Computed values

When Ru4MnSr10O20 [I4/mmm] is calculated with r2SCAN, the shear elastic modulus is 79 GPa and the E is 200 GPa. When CoAl5 [I4/mcm] is calculated with r2SCAN, the shear elastic modulus is 57 GPa and the E is 145 GPa.